First-principles data

[r2SCAN] Ga3O7Sb [No. 161]: ΔHf = -1.9 eV/atom
[r2SCAN] WAl3B8 [Cmmm]: ΔHf = -0.1 eV/atom
[r2SCAN] Ba2CaO6U [No. 14]: ΔHf = -3.4 eV/atom; vs measured: Ba2CaO6U (perovskite type): formation enthalpy = -3295.8 kJ/mol (298.15 K, solution calorimetry)
[r2SCAN] Co2MnO6 [No. 12]: ΔHf = -1.4 eV/atom
[r2SCAN] B4TiV [No. 191]: ΔHf = -0.9 eV/atom
[r²SCAN+D4] ScBr3 [P-31m]: ΔHf = -2.0 eV/atom; vs measured: ScBr3 (R-3): formation enthalpy = -743.1 kJ/mol (298 K)
[r2SCAN] FeGe [C2/m]: ΔHf = 0.0 eV/atom
[r2SCAN] K4BaSi3O9 [Ama2]: ΔHf = -2.8 eV/atom
[r²SCAN+rVV10] Ti2AsPo2 [R-3m]: ΔHf = -0.8 eV/atom
[r²SCANh] Cd2HgLi3Sb3 [No. 119]: ΔHf = -0.5 eV/atom
[r2SCAN] Cu4PtZn2 [No. 71]: ΔHf = -0.2 eV/atom
[r2SCAN] CMgN2 [No. 160]: ΔHf = -0.6 eV/atom; vs measured: CMgN2 (R-3m): formation enthalpy = -61 kcal/mol (298 K)
[r²SCAN+rVV10] In2MgTe3 [No. 156]: ΔHf = -0.5 eV/atom
[r²SCAN+rVV10] I5LaTl2 [No. 11]: ΔHf = -1.2 eV/atom
[r2SCAN] AuGeZn [No. 216]: ΔHf = -0.1 eV/atom
[HSE06] AlF4Tl [No. 63]: ΔHf = -3.1 eV/atom